C₁₄H₁₉NO₂ (P2₁, #4) by r2SCAN+rVV10 => electron density of states mass 6.5 m_e, effective density of conduction states at 300 K 4.1e+20 per cm³, distance to the next conduction band 0.00 eV, hole mass 3.9 m_e, hole density of states mass 5.6 m_e, effective density of valence states at 300 K 3.3e+20 per cm³
Rb3MgBr5 (I4/mcm) by r2SCAN+rVV10 => electron density of states mass 0.35 m_e, effective density of conduction states at 300 K 5.2e+18 per cm³, distance to the next conduction band 1.73 eV, hole mass 3.4 m_e, hole density of states mass 2.9 m_e, effective density of valence states at 300 K 1.2e+20 per cm³
BaTb₂Te₄ (Pnma, #62) by r2SCAN+rVV10 => electron density of states mass 0.51 m_e, effective density of conduction states at 300 K 9.2e+18 per cm³, distance to the next conduction band 0.22 eV, hole mass 0.52 m_e, hole density of states mass 0.82 m_e, effective density of valence states at 300 K 1.9e+19 per cm³
Cs₄Ca₃InCl₁₂ (Im3̄m, #229) by r2SCAN+rVV10 => electron density of states mass 3.5 m_e, effective density of conduction states at 300 K 1.7e+20 per cm³, distance to the next conduction band of its spin 2.68 eV, hole mass 2.7 m_e, hole density of states mass 4.5 m_e, effective density of valence states at 300 K 2.4e+20 per cm³